An O atom (bonded to 2 Ga and 1 Zn at 1.82 to 1.97 Å) in amorphous Ga-Zn oxide (Ga:Zn = 2:1) (defect-free, quenched sample 5) was studied in HSE06 on r²SCAN geometries (remark: such values missed their lab check; a learned potential made the glass), where its C_Q (e²qQ/h) of ¹⁷O equals 3.94 MHz.
Within HSE06 on r²SCAN geometries, an O atom (bonded to 1 In and 2 Zn at 1.87 to 2.05 Å) in In-Zn-O in the amorphous phase (In:Zn at. ratio 2:1) (defect-free, quenched sample 6) (remark: such values missed their lab check; a learned potential made the glass) is found to have a C_Q (e²qQ/h) of ¹⁷O of -4.87 MHz.
Within DFT-r2SCAN, an O atom (bonded to 4 In at 2.09 to 2.37 Å) in amorphous In-Ga-Zn-O (In:Ga:Zn = 5:1:6) (defect-free, quenched sample 7) (remark: such values missed their lab check; a learned potential made the glass) is found to have a C_Q (e²qQ/h) of ¹⁷O of 2.91 MHz and an electric field gradient asymmetry parameter of 0.38.
An O atom (bonded to 2 In and 1 Ga; 3.18 Å from the defect) at an O vacancy (charge +2; the missing O was bonded to 4 In; nearest metals In at 2.2 Å, In at 2.6 Å, In at 2.7 Å, In at 3.1 Å and In at 3.6 Å) in amorphous In-Ga-Zn oxide (In:Ga:Zn = 3:1:1) was studied in LAK on r²SCAN geometries (remark: such values missed their lab check; a learned potential made the glass), where its C_Q (e²qQ/h) of ¹⁷O equals 4.74 MHz.
Within HSE06 on r²SCAN geometries, an O atom (neighbours Ga at 2.00 Å (which has 4 O), In at 2.15 Å (5 O), In at 2.24 Å (6 O), In at 2.39 Å (6 O); 2.19 Å from the defect) at an O vacancy (charge +2; the missing O was bonded to 1 In and 3 Ga; nearest metals Ga at 2.2 Å, Ga at 2.3 Å, Ga at 2.3 Å, In at 2.7 Å and Ga at 3.0 Å) in In-Ga-O in the amorphous phase (In:Ga at. ratio 1:1) (remark: such values missed their lab check; a learned potential made the glass) is found to have a C_Q (e²qQ/h) of ¹⁷O of -1.82 MHz and an electric field gradient asymmetry parameter of 0.65.
Within DFT-r2SCAN, an O atom (bonded to 1 In, 1 Ga and 1 Zn; 2.90 Å from the defect) at an O vacancy with one H 3.9 Å away (charge -1; as H on metal; the missing O was bonded to 2 Ga and 1 Zn; the metals nearest to the vacant site are Ga at 1.3 Å, Ga at 2.1 Å, In at 2.1 Å, Ga at 3.3 Å and Ga at 3.4 Å) in amorphous In-Ga-Zn oxide (In:Ga:Zn = 1:2:1) (remark: such values missed their lab check; a learned potential made the glass; metals trap two of the electrons, and in HSE06 such forms are almost never as stable as charge +1) is found to have a C_Q (e²qQ/h) of ¹⁷O of 5.65 MHz and an electric field gradient asymmetry parameter of 0.47.
Within LAK on r²SCAN geometries, an O atom (bonded to 1 Ga and 3 Zn; 2.99 Å from the defect) at interstitial H (charge -1; as H on metal; nearest metals Zn at 1.6 Å, Zn at 1.8 Å, Ga at 2.9 Å, Zn at 3.2 Å and Zn at 3.3 Å) in Ga-Zn-O in the amorphous phase (Ga:Zn at. ratio 1:1) (remark: such values missed their lab check; a learned potential made the glass; usually not the lowest form at this charge) is found to have a C_Q (e²qQ/h) of ¹⁷O of 1.53 MHz.
An O atom (bonded to 4 Zn; 3.08 Å from the defect) at an O vacancy (charge 0; the missing O was bonded to 1 Ga and 3 Zn; nearest metals Zn at 1.5 Å, Zn at 1.6 Å, Zn at 1.6 Å, Ga at 2.6 Å and Zn at 3.2 Å) in amorphous Ga-Zn oxide (Ga:Zn = 1:5) was studied in LAK on r²SCAN geometries (remark: such values missed their lab check; a learned potential made the glass), where its C_Q (e²qQ/h) of ¹⁷O equals -1.73 MHz.
Within HSE06 on r²SCAN geometries, an O atom (bonded to 3 Ga; 3.44 Å from the defect) at an O vacancy holding one H (charge -1; as H on metal; the missing O was bonded to 3 Ga; nearest metals Ga at 1.7 Å, Ga at 1.9 Å, Ga at 2.1 Å, Ga at 3.1 Å and Ga at 3.3 Å) in amorphous Ga2O3 (remark: such values missed their lab check; a learned potential made the glass; metals trap two of the electrons; includes a lasting rearrangement of the glass) is found to have a C_Q (e²qQ/h) of ¹⁷O of 5.96 MHz.
An O atom (bonded to 3 Ga; 3.18 Å from the defect) at an O vacancy (charge +2; the missing O was bonded to 3 Ga; nearest metals Ga at 2.1 Å, Ga at 2.4 Å, Ga at 3.0 Å, Ga at 3.1 Å and Ga at 3.6 Å) in In-Ga-O in the amorphous phase (In:Ga at. ratio 1:5) was studied in LAK on r²SCAN geometries (remark: such values missed their lab check; a learned potential made the glass; includes a lasting rearrangement of the glass), where its C_Q (e²qQ/h) of ¹⁷O equals -3.38 MHz.
An O atom (bonded to 4 Zn; 3.49 Å from the defect) at an O vacancy (charge 0; the missing O was bonded to 1 In and 3 Zn; nearest metals Zn at 1.7 Å, In at 2.4 Å, Zn at 2.4 Å, Zn at 2.7 Å and Zn at 3.0 Å) in In-Zn-O in the amorphous phase (In:Zn at. ratio 1:2) was studied in HSE06 on r²SCAN geometries (remark: such values missed their lab check; a learned potential made the glass), where its C_Q (e²qQ/h) of ¹⁷O equals -3.02 MHz.
Within HSE06 on r²SCAN geometries, an O atom (bonded to 1 Ga and 3 Zn at 1.84 to 2.15 Å) in amorphous In-Ga-Zn-O (In:Ga:Zn = 2:1:3) (defect-free, quenched sample 6) (remark: such values missed their lab check; a learned potential made the glass) is found to have a C_Q (e²qQ/h) of ¹⁷O of -3.27 MHz.
An O atom (bonded to 3 In and 1 Ga; 3.26 Å from the defect) at an O vacancy holding one H (charge -1; as H on metal; the missing O was bonded to 2 In and 2 Ga; nearest metals In at 1.8 Å, Ga at 2.0 Å, In at 2.1 Å, Ga at 2.5 Å and Ga at 3.7 Å) in amorphous In-Ga oxide (In:Ga = 1:2) was studied in DFT-r2SCAN (remark: such values missed their lab check; a learned potential made the glass; metals trap two of the electrons, and in HSE06 such forms are almost never as stable as charge +1), where its C_Q (e²qQ/h) of ¹⁷O equals 2.82 MHz and its electric field gradient asymmetry parameter equals 0.40.
Within DFT-r2SCAN, an O atom (bonded to 3 In and 1 Zn; 2.72 Å from the defect) at an O vacancy with one H 3.5 Å away (charge -1; as H on metal; the missing O was bonded to 1 Ga and 3 Zn; the metals nearest to the vacant site are Zn at 1.5 Å, Ga at 1.7 Å, Zn at 2.0 Å, In at 3.3 Å and Ga at 3.5 Å) in amorphous In-Ga-Zn oxide (In:Ga:Zn = 3:2:1) (remark: such values missed their lab check; a learned potential made the glass; metals trap two of the electrons, and in HSE06 such forms are almost never as stable as charge +1) is found to have a C_Q (e²qQ/h) of ¹⁷O of -2.82 MHz and an electric field gradient asymmetry parameter of 0.69.
Within HSE06 on r²SCAN geometries, an O atom (bonded to 2 Ga and 1 Zn at 1.80 to 2.19 Å) in amorphous In-Ga-Zn oxide (In:Ga:Zn = 1:4:1) (defect-free, quenched sample 4) (remark: such values missed their lab check; a learned potential made the glass) is found to have a C_Q (e²qQ/h) of ¹⁷O of 6.48 MHz.
Within LAK on r²SCAN geometries, an O atom (bonded to 3 In and 1 Ga; 2.87 Å from the defect) at an O vacancy with one H 4.1 Å away (charge -1; as H on metal; the missing O was bonded to 3 In and 1 Ga; the metals nearest to the vacant site are In at 1.6 Å, In at 1.7 Å, In at 2.5 Å, In at 3.3 Å and In at 3.4 Å) in amorphous In-Ga-Zn-O (In:Ga:Zn = 4:1:1) (remark: such values missed their lab check; a learned potential made the glass; it may ionize in a larger cell; metals trap two of the electrons, and in HSE06 such forms are almost never as stable as charge +1) is found to have a C_Q (e²qQ/h) of ¹⁷O of -1.92 MHz.